With RPBE, we obtain for the RhCo4(110) surface (I4/m, no. 87) (7.9-Å-thick slab) a density of states within about 0.2 eV of the Fermi energy of 1.168 states/eV per atom, a spin polarisation in the vicinity of the Fermi level of -59.77 % and a maximum local spin moment of 2.035 μ_B.
With DFT-LDA, we obtain for the ordered Ga0.5Al0.5N(11-20) surface (R-3m, no. 166) (5.9-Å-thick slab) (remark: doubtful: it includes the strain energy of another functional's geometry) a surface formation energy of 2.55 J/m2.
With DFT-LDA, we obtain for Br_Se in ordered Cd0.5Hg0.5Se0.5Te0.5 (R3m, no. 160) (substituted fraction x = 1/7) (remark: doubtful: it includes the strain energy of another functional's geometry) a substitution energy of 0.00 eV.
With HSE06@PBE, we obtain for a 2D form of ordered PbSe0.625S0.375 an ionisation energy of 4.79 eV.